## w-AlN, manganese on the aluminum site (MnAl), charge 0, spin 2, about C3v symmetry, nucleus: Mn with 4 N at 1.91 to 1.99 Å, part of the defect and with the most spin
DFT-HSE06 results
remark: transition-metal guests' couplings missed their lab check; the orbital term is left out, and may be large
smallest-magnitude principal value of the ⁵⁵Mn hyperfine tensor: -69.1 MHz
⁵⁵Mn principal hyperfine coupling constant of intermediate magnitude: -69.1 MHz
largest-magnitude principal value of the ⁵⁵Mn hyperfine tensor: -165 MHz
core-polarisation part of the ⁵⁵Mn Fermi contact term: -233 MHz